Simulation summary

DFT-PBEsol run on In2Ga4As5Sb [P3m1], neutral As vacancy (site 1 of 5), 36-atom cell, from the pure elements (remark: doubtful) finished: E_form = 3.06 eV
DFT (LDA) run on orthorhombic Mg1 Se6 Zn5 [Pmm2], neutral Zn vacancy (site 2 of 3), 24-atom cell, from the pure elements (remark: doubtful: it includes the strain energy of another functional's geometry) finished: E_form = 3.57 eV
PET-OMat-S (machine-learned potential) run on triclinic Pb3 S2 Se1 [P1̄], neutral antisite Se on the S sublattice (site 3 of 3), 36-atom cell, from the pure elements finished: E_form = -0.02 eV
DFT-PBEsol run on stishovite (SiO2) [P42/mnm], neutral O vacancy, 24-atom cell, Si-rich finished: E_form = 2.32 eV
WC run on orthorhombic Ba2 O6 Sn1 Ti1 [Amm2], neutral O vacancy (next to 1 Sn and 1 Ti), 40-atom cell, from the pure elements (remark: doubtful: it includes the strain energy of another functional's geometry) finished: E_form = 4.19 eV
SevenNet-0 (machine-learned potential) run on tetragonal Ge3 Si2 Sn1 [I4̄m2], neutral Ge vacancy (next to 4 Si), 54-atom cell, from the pure elements finished: E_form = 2.32 eV
DFT (r2SCAN) run on tetragonal As2 Cu4 P2 Ti1 [P4/mmm], neutral P vacancy (8-fold site), 36-atom cell, from the pure elements (remark: doubtful: it includes the strain energy of another functional's geometry) finished: E_form = 0.03 eV
PET-OMat-S (machine-learned potential) run on orthorhombic CrSBr (chromium sulfur bromide) [Pmmn], neutral Cr vacancy, 36-atom cell, from the pure elements (remark: doubtful: it includes the strain energy of another functional's geometry) finished: E_form = 3.34 eV
DFT (LDA) run on rhombohedral Ga1 In1 O3 [R3c], neutral In vacancy, 40-atom cell, from the pure elements finished: E_form = 9.25 eV
DFT-PBE run on cubic Ge1 Sn7 [P4̄3m], neutral Sn vacancy (next to 1 Ge and 3 Sn), 32-atom cell, Sn-rich (remark: doubtful) finished: E_form = 1.89 eV
DFT-PBE run on rhombohedral Co1 Mn1 Nb2 Sb2 [R3m], neutral Nb vacancy (10-fold site), 24-atom cell, from the pure elements finished: E_form = 2.46 eV
PET-OMat-S (machine-learned potential) run on Ti4C3 [C2/m], neutral C vacancy (5-fold site), under +3% of biaxial strain in the (10-10) plane, 28-atom cell, Ti-rich finished: E_form = 0.87 eV
DFT-PBE run on hexagonal Mo1 S2 Se2 W1 [P6̄m2], neutral antisite Mo on the Se sublattice, 24-atom cell, from the pure elements (remark: doubtful: it includes the strain energy of another functional's geometry) finished: E_form = 4.68 eV
DFT-PBEsol run on In3Ga2AlN6 [P3m1], neutral In vacancy (site 1 of 3), 36-atom cell, from the pure elements (remark: doubtful: it includes the strain energy of another functional's geometry) finished: E_form = 6.08 eV
DFT-PBE run on trigonal GaAs (gallium(III) arsenide) [P3m1], neutral Ga vacancy, 36-atom cell, Ga-rich (remark: doubtful: it includes the strain energy of another functional's geometry) finished: E_form = 2.64 eV
DFT-PBE run on monoclinic Cd5 Mg1 S3 Se3 [Pm], neutral Se vacancy (next to 4 Cd), 24-atom cell, from the pure elements (remark: doubtful: it includes the strain energy of another functional's geometry) finished: E_form = 2.10 eV
DFT-PBEsol run on BaPbO3 [Imma], neutral H interstitial, 30-atom cell, from the pure elements finished: E_form = -0.98 eV
DFT-PBEsol run on SnSi5Ge5C [Pm], neutral Cu interstitial, 24-atom cell, from the pure elements finished: E_form = 0.17 eV
DFT (r2SCAN) run on trigonal As1 In6 Sb5 [P3m1], neutral In vacancy (site 1 of 6), 36-atom cell, from the pure elements finished: E_form = 2.72 eV
DFT-PBEsol run on ZrTi2GeO8 [Pm], neutral O vacancy (site 7 of 8), 24-atom cell, from the pure elements finished: E_form = 6.10 eV
MACE-MPA-0 (machine-learned potential) run on orthorhombic Ge4 Pb2 Si1 Sn1 [Amm2], neutral Si vacancy, 32-atom cell, from the pure elements finished: E_form = 0.68 eV
PBE+D3(BJ) run on orthorhombic Mo3 S8 Ta1 [Pmm2], neutral O in an interstitial position, 24-atom cell, from the pure elements finished: E_form = 0.03 eV
DFT (r2SCAN) run on monoclinic Mg3 O5 Zn2 [C2/m], neutral O vacancy (next to 2 Mg and 4 Zn), 30-atom cell, from the pure elements (remark: doubtful: it includes the strain energy of another functional's geometry) finished: E_form = 5.51 eV
DFT-PBE run on Ti2P [P-62m], neutral Ti vacancy (11-fold site), 27-atom cell, P-rich finished: E_form = 0.60 eV